Computed values

r2SCAN molecular dynamics gives the recoil ejection of SiH2F from the surface of Si(111) with an on-top H monolayer (one per top Si) plus an additional 3.5 HF per nm² (recoil: 4.737 eV to whole SiH2F, direction: outward normal, surface attachment: 1 Si-Si bond, depth of group's Si below highest atom: 0.64 Å, cell: 1.15 nm², temperature: 0 K, one trajectory) a Δz(SiH2F, t = 13.3 fs) of 0.550 Å, a Δz(SiH2F, t = 26.8 fs) of 1.05 Å, a Δz(SiH2F, t = 41.8 fs) of 1.52 Å, a Δz(SiH2F, t = 61.3 fs) of 2.00 Å, a Δz(SiH2F, t = 91.3 fs) of 2.51 Å and a Δz(SiH2F, t = 139.3 fs) of 3.01 Å.